DFT results

A sheet of WO2Br2 (Pmma) (2 layers) was studied in DFT (LDA), where its electron affinity (EA) equals 6.4 eV.